DFT results

Calculations on the gas-phase dissociative ionization e⁻ + ZnMe(CF3) → Zn(CF3) + CH3⁺ + 2 e⁻ with PBE0-D3(BJ)//ωB97X-D3(BJ) (remark: not checked against measurements) yield a thermodynamic threshold energy at 0 K of 13.04 eV.
With ωB97M-V//ωB97X-D3(BJ), we obtain for the gas-phase dissociative electron attachment e⁻ + ZnH(OiPr) → Zn(OiPr)⁻ + H (remark: not checked against measurements) a thermodynamic threshold energy at 0 K of 1.74 eV.
With PBE0-D3(BJ)//ωB97X-D3(BJ), we obtain for the gas-phase electron-impact dissociative ionization Al(CF3)3 + e⁻ → CF3⁺ + Al(CF3)2 + 2e⁻ (remark: not checked against measurements) a thermodynamic threshold energy at 0 K of 12.05 eV.
With PBE0-D3(BJ)//ωB97X-D3(BJ), we obtain for the gas-phase dissociative ionization e⁻ + MoCl2(PMe3) → MoCl2⁺ + PMe3 + 2 e⁻ (remark: not checked against measurements) a thermodynamic threshold energy at 0 K of 10.54 eV.
Calculations on the gas-phase dissociative electron attachment e⁻ + Ti(OEt)2 → Ti(OEt) + OEt⁻ with PBE0-D3(BJ)//ωB97X-D3(BJ) (remark: not checked against measurements; a ground state's spin is unsure) yield a thermodynamic threshold energy at 0 K of 3.28 eV.
With r2SCAN-D4//ωB97X-D3(BJ), we obtain for the gas-phase dissociative ionization e⁻ + RuO2H2 → RuO2H⁺ (rearranged) + H + 2 e⁻ (remark: not checked against measurements) a thermodynamic threshold energy at 0 K of 12.13 eV.
With PBE0-D3(BJ)//ωB97X-D3(BJ), we obtain for the dissociation of an isolated MgFCl molecule into MgF and Cl⁻ upon capture of a free electron (remark: not checked against measurements) a thermodynamic threshold energy at 0 K of 1.08 eV.
With r2SCAN-D4//ωB97X-D3(BJ), we obtain for the gas-phase dissociative electron attachment e⁻ + SnS → Sn⁻ + S (remark: not checked against measurements) a thermodynamic threshold energy at 0 K of 3.56 eV.